Calculated properties

| Formula | Symmetry | System | Method | Formation energy [eV atom⁻¹] | experimental value |
|---|---|---|---|---|---|
| As3BNb4 | No. 187 | - | r2SCAN | -0.57 | - |
| CuLuSb2 | No. 129 | - | r2SCAN | -0.57 | - |
| Rb2Te3 | Cmc21 | - | r2SCAN | -0.88 | - |
| GaIrLi | No. 194 | - | r2SCAN | -0.45 | - |
| rock-salt InAs | Fm-3m | - | r2SCAN | -0.15 | InAs (F-43m): formation enthalpy -58.6 kJ/mol (298 K) |
| HgBi2Po4 | R-3m | - | optB86b-vdW | -0.07 | - |
| LiSrB3S6 | Cc | - | r2SCAN | -1.04 | - |
| AsCo2O6 | No. 149 | - | r2SCAN | -1.17 | - |
| BaCaGe | No. 194 | - | PBE | -0.43 | - |
| Sb2SrZn2 | No. 164 | - | HSE06 | -0.60 | - |
| BiInLi2S4 | No. 10 | - | r2SCAN | -0.95 | - |
| ZnIn2Se4 | R3m | - | r2SCAN+rVV10 | -0.67 | - |
| Li2O3Ru | No. 12 | - | r2SCAN | -1.72 | - |
| alpha-SSn | No. 62 | - | r2SCAN+rVV10 | -0.51 | formation enthalpy -100 kJ/mol (298 K) |
| Sr2YN2 | R-3m | - | PBEsol | -1.06 | - |
| CuInSe4Sn | No. 82 | - | r2SCAN+rVV10 | -0.48 | - |
| O2PbSr | No. 15 | - | r2SCAN | -2.08 | - |
| HgInAlTe4 | I-4 | - | r2SCAN | -0.44 | - |
| LaIrP | P213 | - | r2SCAN | -1.36 | - |
| Ge(OH)F | P212121 | - | r2SCAN+D4 | -1.53 | - |
| Sn3SrTl2 | No. 65 | - | r2SCAN | -0.17 | - |
| Fe3GaTe2 | P63/mmc | - | r2SCAN+rVV10 | -0.10 | - |
| β-Ga2Se3 | Cc | - | HSE06 | -0.70 | Ga2Se3 (phase not stated): formation enthalpy -406 kJ/mol (298 K, emf cell) |
| Cu5P2 | No. 72 | - | r2SCAN | -0.03 | - |
| Be2NiRh | No. 225 | spin polarisation off | r2SCAN | -0.60 | - |
| CsNbS3 | No. 186 | - | r2SCAN+rVV10 | -1.31 | - |
| BiPoTh | No. 139 | - | r2SCAN+rVV10 | -0.88 | - |
| Au3NbSe4 | No. 215 | - | r2SCAN+rVV10 | -0.32 | - |
| Ir2Li21Nb3Te4 | No. 129 | spin polarisation off | r2SCAN | -0.53 | - |
| CsWO3F | P1 | - | r2SCAN | -2.60 | - |
| Ga3Pt2 | No. 164 | - | optB86b-vdW | -0.57 | - |
| MoFeP2 | P63/mmc | - | r2SCAN | -0.54 | - |